Computed values

At the rev-vdW-DF2//r2SCAN+rVV10 level, AlMe2Cl adsorbed on Si(100)-(2×1), with one OH and one H on each dimer, and every OH on the same side of the row (intact molecule, surface coverage 0.85 nm^-2) (remark: not checked against measurements; counts from the monomer, though the vapour can be largely dimers) shows an adsorption energy (negative if bound) of -1.49 eV.

At the r2SCAN+rVV10 level, AlMe3 adsorbed on bare α-Al2O3(1-102) (coverage 0.82 per nm², intact) (remark: not checked against measurements; counts from the monomer, though the vapour can be largely dimers) shows an adsorption energy (negative if bound) of -2.65 eV.

At the PBEsol ΔSCF on r2SCAN+rVV10 geometries level, a surface Hf atom (bonded to 6 O, and to Cl of the adsorbate; 1.6 Å below the adsorbate-free surface's top heavy atom; one of 2 alike) beside the adsorbed product of the step O-H* + Si(nPr)Cl3 → O-Si(nPr)Cl2* + HCl on hydroxylated monoclinic HfO2(-111) surface (2.3 terminal OH/nm², 2.3 bridging OH/nm²) (adsorbate coverage of 0.76 per nm²) (remark: its lab check passed, but had no case like this; its calibration, in a metal, may not carry over; the product may have lower forms; less sure for a transition metal in a compound) shows a Hf 4f7/2 binding energy (referenced to the vacuum level of the adsorbate-free surface, calibrated to one measured line) of 21.17 eV.

At the r2SCAN level, an O atom (bonded to 2 In and 1 Ga; 2.60 Å from the defect) at an O vacancy holding two H (charge 0; as two H on metals; the missing O was bonded to 3 In and 1 Zn; nearest metals Zn at 1.9 Å, In at 2.2 Å, In at 2.2 Å, In at 2.3 Å and Ga at 3.1 Å) in a-InGaZnO4 cooled at a rate of 3 × 10¹² K/s (remark: not checked against measurements; a learned potential made the glass; with the core hole its sign may differ) shows an O 1s BE shift (initial state only) vs. mean O BE of the defect-free film of -0.04 eV and a defect-induced initial-state shift in the O 1s binding energy of the same atom of 0.41 eV.

According to r2SCAN+rVV10, isolated platinum atom on a free-standing hexagonal BN monolayer with a single nitrogen vacancy (adsorbed from above) has a Q_B(Pt) of -1.25 e, a Hirshfeld moment on Pt of 0.64 Bohr magnetons, a total magnetization of 1 Bohr magnetons and a nearest-neighbour Pt–B distance of 2.00 Å.

At the rev-vdW-DF2//r2SCAN+rVV10 level, the reaction O-H* + HfCl4 → O-HfCl3* + HCl on low-cristobalite SiO2(101) carrying 4.9 single (non-geminal) silanols per nm² (1.63 nm² supercell) (remark: not checked against measurements) shows an E(adsorbed products) − E(separated reactants) of -0.66 eV, an E(separated products) − E(separated reactants) of -0.35 eV, a ΔE_rxn (separated reactants → separated products, surface annealed) of -0.48 eV and a by-product desorption energy of 0.31 eV.

At the BEEF-vdW on rescaled rev-vdW-DF2 geometries level, inward O diffusion at Ru(0001) (5.2 O/nm² adlayer (3/cell), weakest-bound atom, subsurface ≤ 2.15 Å deep → 2.15–4.3 Å deep, most stable site of each range, rest on the surface) (remark: not checked against measurements) shows an overall activation energy (no ZPE) of 2.02 eV.

At the r2SCAN-D4//ωB97X-D3(BJ) level, the gas-phase dissociative electron attachment e⁻ + AsH2(NEt2) → AsH2⁻ + NEt2 (remark: not checked against measurements) shows a 0 K thermochemical limit for the reaction of 0.79 eV.